Computed values

Calculations on Fe<sub>5</sub>Co<sub>3</sub> (C2/m) (biaxially strained by -1.2% in the (001) plane) with DFT-PBEsol yield a net magnetic moment of 2.2 μB/atom.

Calculations on WAg (Pm-3m) with DFT-PBEsol yield a volume of 16 Å³/atom.

With DFT-PBEsol, we obtain for SrCaHfIrO<sub>6</sub> (I-4) (+2.25% uniaxial deformation along [100]) a theoretical band gap of 0.0 eV.

With DFT-PBEsol, we obtain for RuRh<sub>3</sub>Co<sub>2</sub> (C2/m) (biaxially strained by -1.2% in the (001) plane) (remark: doubtful) an energy relative to the unstrained cell of 7.394 meV/atom.

Calculations on GaAlAsSb (P3m1) (+3.6% uniaxial deformation along [1-100]) with DFT-PBE yield a theoretical band gap of 0.0 eV.

Calculations on GaY<sub>2</sub>N<sub>3</sub> (P3m1) with GW (G0W0 from PBE) yield a theoretical smallest direct gap of 2.068 eV.

Calculations on ordered GaP<sub>0.5</sub>As<sub>0.5</sub> (P3m1) (ordering with P3m1 symmetry, 17% of pairs unlike) with DFT (LDA) (remark: doubtful: it includes the strain energy of another functional's geometry) yield an energy relative to the P3m1 order with 33% unlike pairs of -0.008 meV/atom.

With DFT-PBE, we obtain for CuNiP (P-62m) a formation energy of -0.1 eV/atom.

With optB86b-vdW, we obtain for W2MoN3 (Amm2) a theoretical band gap of 0.0 eV.

With SevenNet-l3i5 (machine-learned potential), we obtain for In<sub>2</sub>Ga<sub>2</sub>Al<sub>3</sub>P<sub>7</sub> (I-4m2) (remark: without LO-TO splitting) a highest zone-center phonon frequency of 412 cm-1.

With optB88-vdW, we obtain for AgAl<sub>5</sub>Te<sub>8</sub> (F-43m) (remark: doubtful) a density of states within about 0.4 eV of the Fermi level of 0.089 states/eV per atom.

With DFT (r2SCAN), we obtain for LaYAl<sub>2</sub>O<sub>6</sub> (P4/mmm) (at p = 1.5 GPa) a volume of 10 Å³/atom.

With r2SCAN+rVV10, we obtain for ordered Ta<sub>0.5</sub>Nb<sub>0.5</sub>P (P-6m2) (at p = 4 GPa) a volume of 15 Å³/atom.

With DFT-PBE, we obtain for a sheet of Ge2PbC3 (+2.4% biaxial strain in its plane) (remark: doubtful) a work function of 4.0 eV.

Calculations on ordered Sn<sub>0.25</sub>Ge<sub>0.75</sub>O<sub>2</sub> (C2/m) (+1% uniaxial deformation along [001]) with HSE06@PBE yield a theoretical smallest direct gap of 3.392 eV.

With r2SCAN+D3(BJ), we obtain for LiSc (P4/mmm) (remark: doubtful: it relaxed to a cell whose proportions differ from the given one's by over 8%) a theoretical band gap of 0.0 eV.

With rev-vdW-DF2, we obtain for TiTe2 (P63/mmc) a shear modulus (Hill average) of 13.76 GPa, a Young's modulus (Hill average) of 36.28 GPa, an elastic constant C11 of 77.46 GPa, an elastic constant C12 of 27.04 GPa, an elastic constant C13 of 15.88 GPa and an elastic constant C33 of 43.02 GPa.

Calculations on PdCo3 (Cmmm) with LAK (remark: doubtful: it includes the strain energy of another functional's geometry) yield a formation energy of 0.1 eV/atom.

Calculations on BaCaHf2O6 (P4/mmm) (cell parameters taken from BaSrHf2O6) with optB88-vdW yield a theoretical band gap of 3.7 eV.

Calculations on Nb<sub>2</sub>Ti<sub>3</sub>N<sub>5</sub> (I4/mmm) (+2% uniaxial deformation along [100]) with PET-OMat-S (machine-learned potential) yield a volume of 10 Å³/atom.

With DFT-PBEsol, we obtain for ordered Ta<sub>0.5</sub>Nb<sub>0.5</sub>Bi (Imm2) a density of 12.84 g/cm³, a mean distance to the nearest neighbour of 2.851 Å, a lattice constant a of 3.775 Å, a lattice constant b of 3.833 Å, a lattice constant c of 12.37 Å and a mean distance from the Bi site to its 6 nearest neighbours of 2.856 Å.

Calculations on Cd<sub>3</sub>In<sub>2</sub>GeO<sub>8</sub> (Cm) with SevenNet-0 (machine-learned potential) (remark: without LO-TO splitting) yield a highest zone-center phonon frequency of 685 cm-1.

Calculations on ScLu<sub>2</sub>AlO<sub>6</sub> (R3) with hybrid DFT (HSE06) yield a theoretical band gap of 6.5 eV.

Experiment gives WO3 (P21/c) a smallest direct gap of 3.5 eV (direct optical gap, photoelectrochemical). Calculations on tungsten trioxide (WO<sub>3</sub>) (Cmcm) with r2SCAN+rVV10 yield a theoretical smallest direct gap of 2.094 eV.

With PET-OMat-S (machine-learned potential), we obtain for cubic barium stannate (+1.5% uniaxial deformation along [110]) a lowest optical phonon at the zone centre (negative if imaginary) of 108.5 cm⁻¹.

Calculations on a 2D form of NbWS<sub>2</sub>Se<sub>2</sub> (isotropic in-plane strain of -0.75%) with DFT-PBE yield a density of states within about 0.2 eV of the Fermi level of 0.577 states/eV per atom, an energy relative to the unstrained cell of 1.141 meV/atom and a mean in-plane stress, positive in tension of -0.663 N/m.

Calculations on FeCoB (Ima2) (-0.75% biaxial strain in the (001) plane) with PET-OMat-S (machine-learned potential) yield an energy relative to the unstrained cell of 1.367 meV/atom and a mean in-plane stress, positive in tension of -3.310 GPa.

With DFT-PBEsol, we obtain for ordered Ga<sub>0.75</sub>Al<sub>0.25</sub>N (Pm) (biaxially strained by -2% in the (001) plane) a volume of 11 Å³/atom.

Calculations on HfTaC<sub>2</sub> (P4/mmm) with DFT-PBEsol yield a theoretical band gap of 0.0 eV.

With PBE+D3(BJ)+U, we obtain for EuIn<sub>2</sub>As<sub>2</sub> (P6<sub>3</sub>/mmc) (remark: doubtful) a density of states within about 0.2 eV of the Fermi level of 0.008 states/eV per atom.

With RPBE, we obtain for scandium tantalate (ScTaO<sub>4</sub>) (P2<sub>1</sub>/c) a theoretical band gap of 3.8 eV.

With DFT-PBE, we obtain for MgZn<sub>6</sub>Se<sub>7</sub> (R3m) a lattice constant a of 4.080 Å, a lattice constant c of 70.08 Å, a density of 4.780 g/cm³, a mean distance to the nearest neighbour of 2.489 Å, a shortest distance from Se to its first shell of neighbours of 2.481 Å and a longest distance from Se to its first shell of neighbours of 2.600 Å.